## BaSeP2O8 in C2/m, -1.5% biaxial strain in the (001) plane
BEEF-vdW results
energy relative to the unstrained structure: 3.225 meV/atom
average in-plane normal stress (+ tensile, − compressive): -2.123 GPa